DFT results

With ωB97M-V//ωB97X-D3(BJ), we obtain for gaseous InMe2Cl (name: chlorodimethylindium) an RMS radius of the excess-electron orbital in the relaxed anion of 2.2 angstrom.
With HSE06 on r2SCAN geometries, we obtain for one La interstitial in organosilicate glass (SiCOH) with one CH3 per Si (charge state 0, ground-state site in each structural model, averaged over models) (remark: not checked against measurements; the glass is a bond-switching model) a dissolution energy with respect to a free La atom of -2.51 eV.
With transition-state theory on rev-vdW-DF2//r2SCAN+rVV10, we obtain for the reaction [C5HF6O2]* + RuO4 → [C5HF6O2]O2RuO2* at a full inhibitor layer of hexafluoroacetylacetone (enol) (bound by Hhfac + NH2* → C5HO2F6* + NH3; 1.7 per nm²) on amorphous Si3N4 with 4.3 NH2 and 4.3 NH per 100 Å² of surface (lateral cell area 1.16 nm², under 10 Pa of gas) (remark: not checked against measurements; its edge-sharing tetrahedra may be unusually reactive; one patch of a glass that a learned potential made; the slab has a lower form; with estimated vibrations) an Arrhenius activation energy of the surface reaction starting from the adsorbed state at 250 °C of 0.44 eV, a log10 of the rate constant from the adsorbed state in s⁻¹ at 250 °C of 7.6 and a log10(r_fwd / s⁻¹) per site at 250 °C, reverse reaction neglected of -1.2.
Calculations on surface-bound SiF2I on silicon-terminated C54-TiSi2(111) with rev-vdW-DF2 yield an adsorbate net charge from Bader charge analysis of -0.45 e, a change in work function due to adsorption of one adsorbate per 1.36 nm² of 0.48 eV and an upper end of the adsorbate's harmonic vibrational spectrum of 818 cm-1.
Calculations on the Br-transfer step from adsorbed SiBr3 to the Mo(110) surface, SiBr3* → SiBr2* + Br* with harmonic transition-state theory on RPBE//rev-vdW-DF2 (remark: the saddle is mainly another motion than the bond's breaking; further bonds break past the saddle) yield a log10 of the rate constant of the forward reaction in s⁻¹ at 200 °C of 11.8, a log10 of the rate constant of the forward reaction in s⁻¹ at 300 °C of 11.9, a log10 of the rate constant of the forward reaction in s⁻¹ at 400 °C of 12.0 and a log10 of the reverse reaction rate per site in s⁻¹ at unit coverages and 300 °C of -6.4.
With PBEsol, we obtain for rutile TiO2 ((110) film clamped to the lattice of MoO2, space group Imma, the ideal rutile cell's axes a ≤ b) (remark: the same calculation in PBEsol on the r2SCAN+rVV10 structure missed its lab check) an aa component of the electronic dielectric tensor of 6.37, an ε^∞_bb of 6.37 and an optical dielectric constant along the c axis of 8.18.
With DD-PBE0 on HSE06 geometries, we obtain for a substitutional tin dopant adjacent to the silicon self-interstitial (Sn_Si–Si_i) in elemental silicon (charge +1, spin 1/2, about Cs symmetry, nucleus: Si with 3 Si at 2.33 to 2.34 Å and 1 Sn at 2.53 Å, 4.7 Å from the atom with the most spin) (remark: this charge is never the stable one) an atomic spin population (Voronoi partitioning) of 0.017 electrons.
Calculations on the reaction Ru(PhEt)(chd)* → Ru(cyclo[C(CHCH3)CHCHCHCHCH])(chd)* + H* on Ru(0001) precovered with 5.0 O per nm² (1.59 nm² cell, PhEt: ethylbenzene, chd: 1,3-cyclohexadiene) with r2SCAN+rVV10//rev-vdW-DF2 (remark: the same calculation in rev-vdW-DF2 missed its lab check on clean surfaces' barriers; any barrier to entering the layer is left out) yield an apparent activation energy relative to the gas-phase reactant of -1.78 eV.
With ωB97M-V//ωB97X-D3(BJ), we obtain for an intermediate in the gas-phase ligand metathesis HfI4 + Al(CH3)3 → Hf(CH3)I3 + Al(CH3)2I (spin singlet, original and newly formed bonds coexisting) (remark: not checked against measurements) an enthalpy change from the free reactants at 298 K of -64.8 kJ/mol.
Calculations on dissociation of adsorbed CH2NH2 into CH2NH* and H* on Si-terminated Mo3Si(110) with r2SCAN+rVV10//rev-vdW-DF2 (remark: not checked against measurements) yield an energy change of the surface reaction, each species adsorbed on its own of 0.44 eV.
With rev-vdW-DF2, we obtain for acac adsorbed on Rh(111) (acac: acetylacetonate) an adsorbate net charge from Bader charge analysis of -0.73 e, a change in work function due to adsorption of one adsorbate per 1.01 nm² of -0.69 eV and an upper end of the adsorbate's harmonic vibrational spectrum of 3033 cm-1.
With LDA, we obtain for polar orthorhombic (Pca21) ZrO2 ((101) film at 0% biaxial strain, single domain, axis 1 the long one and 3 along the polarization as counted from fluorite) (remark: not checked against measurements) a d33,f along the film normal of -3.49 pm/V.
Calculations on an Al atom (bonded to 4 O at 1.68 to 1.81 Å; 4.1 Å into the amorphous Al2SiO5 from the interface at the N face (000-1) of GaN) in a stack of Al2SiO5 on (0001) GaN with HSE06 ΔSCF (remark: atoms' shifts narrowly missed their lab check; one small model of the interface; the frozen core made Al's shifts 12% off in test molecules) yield an Al 2p core-level shift with respect to the mean binding energy in the a-Al2SiO5 interior of -0.45 eV.
Calculations on interstitial N in bixbyite In2O3 (space group Ia-3) (in its lowest form at each charge) with DD-r2SCAN (remark: the supercell may bias an open shell's anisotropy; not checked against measurements) yield a min eig(P_ij), elastic dipole tensor, q = +2, E_F − E_VBM = 0 (positive for expansion) of 6.9 eV, a second-largest principal value of the elastic dipole tensor P_ij at q = +2 with the Fermi level at the valence band edge (positive sign for expansion) of 14.1 eV and a P_1 in the +2 charge state for E_F = E_v (elastic dipole principal values ordered P_1 ≥ P_2 ≥ P_3, positive for dilatation of the crystal) of 20.0 eV.
With r2SCAN+rVV10, we obtain for H on Se's site in free-standing monolayer PdSe2 (pentagonal) (remark: such values missed their lab check) a (+/0) defect level above the top of the valence band of 0.47 eV, a (+/0) defect level below the bottom of the conduction band of 1.14 eV, a CTL (+1/0) w.r.t. vacuum of -5.15 eV, a (0/-) defect level above the top of the valence band of 0.84 eV, a (0/-) defect level below the bottom of the conduction band of 0.77 eV and a CTL (0/-1) w.r.t. vacuum of -4.77 eV.
Calculations on an ordered monolayer of the phosphonic acid C18H39O3P (R-PO(OH)2 → RPO3* + H2, R = octadecyl) on bare W(110) (4.72 molecules per nm², 1 per cell) with optB88-vdW on rev-vdW-DF2 geometries (remark: not checked against measurements) yield a monolayer formation energy per molecule from the uncoated substrate and the vapor (negative values favorable) of -5.63 eV.
Calculations on the reaction cyclo[C(CH2CH3)CH2CH2CH2CH2]* → cyclo[C(CH2CH3)CH2CH2CH2CH]* + H* on Al/Co-terminated CoAl(110) with harmonic transition-state theory on r2SCAN+rVV10//rev-vdW-DF2 (remark: the same calculation in rev-vdW-DF2 missed its lab check on barriers; no saddle, as the path falls straight to the products; the slab's lower magnetic state isn't used) yield a log10 of the rate constant of the forward reaction in s⁻¹ at 200 °C of 13.0, a log10 of the rate constant of the forward reaction in s⁻¹ at 300 °C of 13.1, a log10 of the rate constant of the forward reaction in s⁻¹ at 400 °C of 13.1 and a log10 of the reverse reaction rate per site in s⁻¹ at unit coverages and 300 °C of 2.3.
Calculations on an isolated system of one neutral helium atom and one neutral sulfur atom (lowest electronic state found, head-on collision, vs. center-of-mass energy) with scalar-relativistic Hartree-Fock (remark: not checked against measurements) yield a minimum internuclear distance at a collision energy of 1 eV of 1.892 angstrom, a minimum internuclear distance at a collision energy of 3 eV of 1.389 angstrom, a minimum internuclear distance at a collision energy of 10 eV of 0.952 angstrom, a minimum internuclear distance at a collision energy of 30 eV of 0.738 angstrom, a minimum internuclear distance at a collision energy of 100 eV of 0.526 angstrom and a minimum internuclear distance at a collision energy of 300 eV of 0.3408 angstrom.
Calculations on the AlCl3 + bare rutile SnO2(110) system (not dissociated, surface concentration 0.78E14 cm-2) with RPBE-D3//r2SCAN+rVV10 (remark: not checked against measurements; partly dissociated, with a bond stretched by over 18%; depends on the slab's thickness; counts from the monomer, though the vapour can be largely dimers) yield an E_ads (negative for stable adsorption) of -2.68 eV.
Calculations on Cr-for-Zr substitution in a freestanding 1T-phase ZrSe2 monolayer with dielectric-dependent range-separated hybrid r2SCAN (remark: a shallow level, mostly set by the cell's size; depends on the cell's size; such values missed their lab check) yield a (0/-) defect level above the top of the valence band of 0.50 eV, a (0/-) defect level below the bottom of the conduction band of 1.32 eV and a CTL (0/-1) w.r.t. vacuum of -5.99 eV.
Calculations on the aqueous half-reaction [MoOCl2(OH)(H2O)2] + H⁺ + e⁻ ⇌ [MoOCl2(H2O)3] with ωB97M-V/SMD//B3LYP-D4 with no outer waters (remark: this method missed its lab check; the method's mean absolute error on like measurements is 0.49 V) yield a standard potential E° vs. SHE of 0.09 V.
With PBEsol, we obtain for Mo migration by the vacancy mechanism in fluorite-type CoSi2 (space group Fm-3m) (path: the lowest for long-range travel, on Co's site, paired with a vacancy of Co) (remark: not checked against measurements) a diffusion barrier at -1.5% volume change under isotropic (hydrostatic) strain of 2.657 eV, a diffusion barrier at +1.5% volume change under isotropic (hydrostatic) strain of 2.476 eV, a minimum hopping barrier among orientations at ε_biaxial = -2% in the (001) plane of 2.460 eV, a minimum hopping barrier among orientations at ε_biaxial = +2% in the (001) plane of 2.432 eV, a migration energy at -1% strain under uniaxial stress along [100], most favorable orientation of 2.560 eV and a migration energy at +1% strain under uniaxial stress along [100], most favorable orientation of 2.488 eV.
Calculations on the reaction Si-O + NH3 → Si-NH2 + H-O of one molecule with one Si-O bond in OSG (SiCOH) with one methyl group per three Si atoms (modeled as Si30C10O55H30) (mean value for 3 representative bonds) with PBE0-D3(BJ) on r2SCAN+rVV10 geometries (remark: barely checked against measurements; the glass is a bond-switching model; probably about 0.2 eV too low, to judge by coupled cluster on molecules) yield a transition-state energy relative to the gas-phase molecule and pristine glass of 1.69 eV and an activation barrier ΔE‡ referenced to the molecule's most stable precursor state at the bond of 1.48 eV.
Calculations on the aqueous cleavage of the Si-C bond of Si(OH)F2-CH3 (a cluster model of a low-k organosilicate) by OH⁻ (3 further explicit waters, etchant at 1 mol/L, associative path) with PBE0-D3(BJ)/SMD//B3LYP-D4 (remark: this method missed its lab check) yield a Gibbs free energy of the reactant complex relative to the separated reactants at 25 °C of -21.0 kJ/mol, a first transition-state Gibbs energy referenced to infinitely separated reactants (silicon–oxygen bond formation and 2 hydrogen transfers, 25 °C) of 39.2 kJ/mol, a G(adduct intermediate) − G(separated reactants) at 25 °C of -20.5 kJ/mol, a Gibbs free energy of TS2 (Si–C bond cleavage with 2 H transfers) relative to the separated reactants at 25 °C of 122.1 kJ/mol and a ΔG of the product complex vs. separated reactants (25 °C) of -118.7 kJ/mol.
Calculations on the reaction OH* + PhCOOH → C7H5O2* + H2O (PhCOOH = benzoic acid) on amorphous HfO2 surface with an OH density of 6.7 nm⁻² (surface cell area 1.19 nm²) with HSE06-D3(BJ)//r2SCAN+rVV10 (remark: not checked against measurements; one patch of a glass that a learned potential made) yield a final-state energy with products adsorbed, relative to reactants at infinite separation of -1.71 eV and a reaction energy including product desorption, relative to the separated reactants, with the surface annealed of -0.68 eV.
Calculations on an O atom (bonded to 2 In, 1 Ga and 1 Zn at 1.88 to 2.17 Å) in InGaZnO4 (amorphous) (quenched sample no. 1, free of defects) with LAK on r2SCAN geometries (remark: such values missed their lab check; a learned potential made the glass; the sign means little, as η is near 1) yield an electric quadrupole coupling constant C_Q of the O-17 nucleus of -1.75 MHz.
With dielectric-dependent range-separated hybrid r2SCAN, we obtain for an unsupported puckered SnSe monolayer with two adjacent Se atoms removed from the same plane (remark: an unsure charge correction; such values missed their lab check) a (2+/+) defect level above the top of the valence band of 0.66 eV, a (2+/+) defect level below the bottom of the conduction band of 1.53 eV, a CTL (+2/+1) w.r.t. vacuum of -4.42 eV, a (0/2-) defect level above the top of the valence band of 1.42 eV, a (0/2-) defect level below the bottom of the conduction band of 0.78 eV and a CTL (0/-2) w.r.t. vacuum of -3.67 eV.
With ωB97M-V/SMD//B3LYP-D4 with no outer waters and a literature proton hydration energy, we obtain for the aqueous equilibrium [TeO(OH)2(H2O)] + Cl⁻ + H2O + H⁺ ⇌ [TeCl(OH)3(H2O)2] (remark: not checked against measurements, and ωB97M-V/SMD's mean absolute error on binding constants is 8.1 log units) a common logarithm of the reaction equilibrium constant at 25 °C of 5.7 and a standard reaction free energy ΔG° at 25 °C of -32.3 kJ/mol.
With ωB97M-V/C-PCM//B3LYP-D4, we obtain for the aqueous oxidation of the Si-Si bond of Si(SiH3)3-SiH3 (a cluster model of silicon) by H2O2 (3 further explicit waters, etchant at 1 mol/L, multistep oxidation) (remark: this method missed its lab check) a Gibbs free energy of the reactant complex relative to the separated reactants at 25 °C of 37.7 kJ/mol, a ΔG(INT) vs. separated reactants (bond intact, 25 °C) of 112.3 kJ/mol, a free energy of the second transition state (Si–O bond forming, Si–Si and O–O bonds breaking, hydrogen transfer) with respect to the isolated reactants at 25 °C of 140.7 kJ/mol and a ΔG of the product complex vs. separated reactants (25 °C) of -435.0 kJ/mol.
With PBE0-D3(BJ)//ωB97X-D3(BJ), we obtain for the gas-phase silylation reaction BCl3 + SiH2Cl2 → BCl2SiHCl2 + HCl (remark: not checked against measurements) a ΔH_rxn at 298 K of 84.9 kJ/mol.
With r2SCAN+rVV10, we obtain for polar orthorhombic (Pca21) ZrO2 with uncompensated vacancies on 1.56% of the O sites ((111) film at 0% biaxial strain, Zr32O63 cell, single domain, axis 1 the long one and 3 along the polarization as counted from fluorite) a clamped-ion term e33^(0) of 0.67 C/m2, an e33, ionic part of -2.51 C/m2 and a frozen-ion elastic constant C33 of 413 GPa.
Calculations on the Mo_Al defect in the topmost plane of the Al-terminated (110) surface of Al3Ti with r2SCAN+rVV10 on rescaled rev-vdW-DF2 geometries (remark: the same calculation in rev-vdW-DF2 missed its lab check on pure metals) yield an energy to replace one aluminum atom with molybdenum using the elemental solids as reservoirs of 2.08 eV and an impurity segregation energy, E(this site) − E(same site type 5.4 Å deep) of 0.74 eV.